DFT results

1. MoFePt6 (P4/mmm, #123): DFT-r2SCAN modulus of the Mo atomic spin moment with SO coupling 0.45 μB, modulus of the Fe atomic spin moment with SO coupling 3.51 μB